First-principles data

- rhombohedral Co4Cu (R-3m), (10-11) facet, 6.4 Å thick film: r2SCAN net magnetic moment μ 1.50 μ_B/atom
- fluorite-type SmH2, (110) facet, 9.6 Å thick film: PBEsol net magnetic moment μ 1.97 μ_B/atom